DFT results

Formula	Case	Method	Remark	¹⁷O C_Q [MHz]
amorphous InGaZnO4	O atom (bonded to 2 Ga and 1 Zn; 3.50 Å from the defect) at an O vacancy holding one H (charge +1; as H on metal; the missing O was bonded to 2 In, 1 Ga and 1 Zn; nearest metals Ga at 1.7 Å, In at 2.4 Å, Zn at 2.6 Å, In at 2.8 Å and Zn at 3.2 Å)	LAK on r2SCAN geometries	such values missed their lab check; a learned potential made the glass	4.93